DFT results

compound & method & remark & result \\
\hline
gas-phase silylation reaction In(CH$_{3}$)$_{3}$ + SiHCl$_{3}$ → In(SiCl$_{3}$)(CH$_{3}$)$_{2}$ + CH$_{4}$ & PW6B95-D3(BJ)//ωB97X-D3(BJ) & not checked against measurements & ΔH‡(298 K) relative to separated reactants on the singlet surface 123.5 kJ/mol \\
gas-phase reaction AsH2(NMe2) → AsH + HNMe2 & ωB97M(2)//PBE0-D3(BJ) & not checked against measurements; the products need a change of spin & one-step enthalpy of the transition state relative to the reactants at 298 K 176.2 kJ/mol \\
the gas-phase ligand exchange AlH(CH3)2 + Si2H6 → AlH2(CH3) + CH3SiH2SiH3 & r2SCAN-D4//ωB97X-D3(BJ) & not checked against measurements & ΔH‡(298 K) relative to separated reactants on the singlet surface 74.0 kJ/mol \\
gas-phase reaction TiBr4 + HF → TiFBr3 + HBr & ωB97M(2)//PBE0-D3(BJ) & not checked against measurements; the barrier from the reactants' complex may be much higher & ΔH‡ (298 K), one step, relative to separated reactants 44.2 kJ/mol \\
gas-phase reaction SiMe2Cl2 + NH3 → SiMe2Cl(NH2) + HCl & CCSD(T)//PBE0-D3(BJ) & not checked against measurements; the barrier from the reactants' complex may be much higher & ΔH‡ (298 K), one step, relative to separated reactants 47.6 kJ/mol \\
gas-phase reaction W(NEtMe)6 + H2O → W(NEtMe)5(OH) + HNEtMe & PBE0-D3(BJ) & not checked against measurements; the barrier from the reactants' complex may be much higher & ΔH‡ (298 K), one step, relative to separated reactants 183.5 kJ/mol; activation entropy at 298 K and 1 bar for a single step, relative to separated reactants -184 J/(mol K) \\
the gas-phase abstraction TaI5 + CH3 → TaI4 + CH3I & PW6B95-D3(BJ)//ωB97X-D3(BJ) & the same calculation in ωB97M-V missed its lab check on activation energies; strong spin-orbit coupling is left out & enthalpy of activation at 298 K (doublet pathway, from separated reactants) -3.3 kJ/mol \\
gas-phase reaction between VOCl$_{3}$ and CH$_{3}$OH yielding the addition product V(CH$_{3}$O)(OH)Cl$_{3}$ & CCSD(T)//ωB97X-D3(BJ) & not checked against measurements; its basis overbinds saddles with such heavy atoms, so the barrier is probably too low & ΔH‡(298 K) relative to separated reactants on the singlet surface 129.5 kJ/mol \\